First-principles data

According to hybrid DFT (HSE06), TiNb3O6(21-34) [R-3, No. 148] (top layer TiO2 (out of TiNb3O6), then NbO2 (out of TiNb3O6), TiNb2O4 (out of TiNb3O6), Nb3O4 (out of TiNb3O6) and TiNb3O6, from the bulk band edges) has a conduction band minimum below the vacuum level of 3.02 eV.
At the r2SCAN+rVV10 level, the (001) surface of Ba3In2P4 [C2/c] (ending in half a plane of Ba over In, from the bulk band edges) shows a conduction band minimum below the vacuum level of 2.05 eV.
At the DFT (r2SCAN) level, indium niobate(001) [C2/m, No. 12] (top layer O, then O and InO, from the bulk band edges) shows a conduction band minimum below the vacuum level of 2.94 eV.
According to hybrid DFT (HSE06), Gd11Y5O24(21-1) [C2, No. 5] (top layer 3 O, then 3 O, 3 O, 3 O and Gd5Y, from the bulk band edges) has a conduction band minimum below the vacuum level of 1.36 eV.
At the DFT (r2SCAN) level, Ag4Bi2O5(001) [Pnna, No. 52] (top layer Bi2O2, then Ag (out of AgO), O (out of AgO) and 2 O, from the bulk band edges) shows a conduction band minimum below the vacuum level of 2.55 eV.
According to r2SCAN+rVV10, RbBiSiS4(001) [P21/c, No. 14] (top layer Rb, then S, from the bulk band edges) has a conduction band minimum below the vacuum level of 1.89 eV.
At the DFT (r2SCAN) level, yttrium dititanate(010) [C2/m, No. 12] (top layer Y, then 2 O, from the bulk band edges) shows a conduction band minimum below the vacuum level of 1.49 eV.
According to DFT (r2SCAN), Nd2US5(001) [Pnma, No. 62] (top layer S, then 3 S, from the bulk band edges) (remark: 4f levels left out) has a conduction band minimum below the vacuum level of 4.90 eV.
At the hybrid DFT (HSE06) level, CH5B9Br5Cs(001) [P4/nmm, No. 129] (top layer half a plane of Cs, then Br, from the bulk band edges) shows a conduction band minimum below the vacuum level of 1.19 eV.
According to DFT (r2SCAN), YGaO3(110) [C2/c, No. 15] (top layer O, then Y, from the bulk band edges) has a conduction band minimum below the vacuum level of 2.62 eV.
According to hybrid DFT (HSE06), As2Te2Se(01-18) [R-3m, No. 166] (top layer Te, then As, from the bulk band edges) has a conduction band minimum below the vacuum level of 4.27 eV.
According to r2SCAN+rVV10, ordered Mg0.5Zn0.5Se(100) [P-4m2, No. 115] (top layer ZnSe, then MgSe, from the bulk band edges) has a conduction band minimum below the vacuum level of 4.06 eV.
At the hybrid DFT (HSE06) level, copper germanate(10-11) [R-3, No. 148] (top layer Cu, then 2 O, from the bulk band edges) shows a conduction band minimum below the vacuum level of 3.44 eV.
At the hybrid DFT (HSE06) level, perovskite gadolinium orthogallate(100) (top layer 2 O, then Gd, from the bulk band edges) shows a conduction band minimum below the vacuum level of 1.98 eV.
According to hybrid DFT (HSE06), CuMgZnF6(001) [P42nm, No. 102] (top layer CuF2, then MgF2, from the bulk band edges) has a conduction band minimum below the vacuum level of 3.22 eV.
At the DFT (r2SCAN) level, Ge3(PO4)F3(1-11) [P1, No. 1] (top layer O (out of OF), then GeOF, from the bulk band edges) shows a conduction band minimum below the vacuum level of 2.80 eV.